Simulation summary

When Ta on Si's site at the C core of the 30° Shockley partial in SiC (F-43m) (Burgers vector 1/6⟨112⟩, line along ⟨110⟩, glide plane (111), core structure: glide set, with its core atoms paired along the line, one defect per 12.3 Å of line) is calculated with HSE06 on r2SCAN geometries (remark: not checked against measurements), the stable q (core site, EF − EV = Eg/2) is 1 e, the most stable charge state in the bulk with the Fermi level at mid-gap is 1 e, the charge transition level ε(+1/0) at the dislocation core, relative to the bulk VBM is 1.76 eV and the charge transition level ε(0/-1) at the dislocation core, relative to the bulk VBM is 1.76 eV.